At the r2SCAN level, Sb3TeS in #13 (superlattice period 2 + 2) shows a density of states within about 0.4 eV of the Fermi level of 0.389 states/eV per atom.
At the mBEEF level, NbMoAs2 in Pc (2 + 2 superlattice) shows a density of states within about 0.4 eV of the Fermi level of 0.502 states/eV per atom.
According to MS-PBEl, MgFePt2 in Pmmm (remark: doubtful: it includes the strain energy of another functional's geometry) has a formation energy of -0.5 eV per atom.
According to r2SCAN, NiZnGa in #131 has a formation energy of -0.3 eV per atom.
According to rev-vdW-DF2, SmBiO2Br2 in #99 (superlattice period 1 + 1) has a formation energy of -2.1 eV per atom.
At the PBEsol level, Ni3Pt in #139 shows a magnetic moment of 0.6 μB per atom. In the lab, Ni0.75Pt0.25 (alloy) shows a saturation moment per atom of 0.44 μB.
According to r²SCAN+rVV10, L12 Pt3Ga has a density of states within about 0.4 eV of the Fermi level of 0.566 states/eV per atom.
According to r2SCAN, Ta3Fe2 in I4/mmm has a formation energy of 0.0 eV per atom.
At the LDA level, CrFe2Ru in I-4m2 shows a magnetic moment of 0.0 μB per atom.
According to PBEsol, FeCoSi in #62 has a volume of 11 Å³ per atom.
At the HSE06 level, CrMnAsP in #6 (superlattice period 1 + 1) (remark: doubtful: it relaxed to a cell whose proportions differ from the given one's by over 8%) shows a magnetic moment of 1.7 μB per atom.
According to PBEsol, Hf3Ti3Al2 in #11 (superlattice period 2 + 2) has a density of states within about 0.4 eV of the Fermi level of 0.938 states/eV per atom.
According to LDA, Pt2Pd2Ni2AlGa in #47 (superlattice period 1 + 1) has a density of states within about 0.4 eV of the Fermi level of 0.914 states/eV per atom, a spin polarisation near the Fermi level of -8.75 % and a largest spin moment on one atom of 0.171 μB.
According to r2SCAN, LaLuK2F8 in #123 (superlattice period 1 + 1) has a median energy of the optical transitions of 13.46 eV.
At the PET-OMat-S (machine-learned potential) level, Hf3GeN in #63 shows a volume of 16 Å³ per atom.
According to MS2, V4Pt in #166 has a density of states within about 0.4 eV of the Fermi level of 1.067 states/eV per atom.
At the HSE06 level, lithium niobate-type MgTiO3 shows a hole mass (harmonic mean over directions) of 1.899 m_e.
According to PBEsol, Hf2TaNbSi2 in Pma2 (1 + 1 superlattice) has a formation energy of -0.7 eV per atom.
According to DD-r²SCANH, Ba2MoWO8 in #82 (superlattice period 1 + 1) has a computed band gap of 7.2 eV.
According to optB88-vdW, TiIr in P4/mmm has a density of states within about 0.4 eV of the Fermi level of 0.966 states/eV per atom.
At the SevenNet-l3i5 (machine-learned potential) level, LaTa2Sn2 in #139 shows a volume of 24 Å³ per atom.
According to PBEsol, RbLaS2 in R-3m has a hole mass (harmonic mean over directions) of 0.754 m_e.
According to PBEsol, SnPbSb2O4ICl in Cm (2 + 2 superlattice) has an elastic Debye temperature of 227.4 K.
According to r2SCAN, BaCaAu6Ga2 in #99 (superlattice period 1 + 1) has a volume of 23 Å³ per atom.
At the PBEsol level, Rh10SnPb in Cmmm (1 + 1 superlattice) shows a volume of 15 Å³ per atom.
According to r2SCAN, Ru2SiGe in R-3m (4 + 4 superlattice) has a formation energy of -0.4 eV per atom.
According to v2-sregTM, YPt2Ga2 in #129 has a density of states within about 0.4 eV of the Fermi level of 0.498 states/eV per atom.
At the r2SCAN level, PuRh3B2 in #191 shows a density of states within about 0.4 eV of the Fermi level of 0.647 states/eV per atom, a spin polarisation near the Fermi level of 54.09 % and a largest spin moment on one atom of 5.379 μB.
According to vdW-DF-cx, BaSrMg4Cu2In2 in #99 (superlattice period 1 + 1) has a computed band gap of 0.0 eV.
According to PBEsol, Pd2Pt2CoNi in #11 (superlattice period 2 + 2) has a magnetic moment of 0.7 μB per atom.
According to HISS, MoFePt2 in P4/mmm has a magnetic moment of 0.9 μB per atom.
According to TPSSh, Cd2MgSe2Te in #44 has a computed band gap of 1.7 eV.